First-principles data

| Compound | Space group | System | Theory | Result |
|---|---|---|---|---|
| SrPd4P2 | P4_2/mnm | - | anisotropic Eliashberg theory in r²SCAN | anisotropic Eliashberg Tc with the r2SCAN functional (incl. SOC correction, if any) 0.6 K |
| Mg5Pd2 | P63/mmc | (0001) surface | r²SCAN | workfunction 3.37 eV |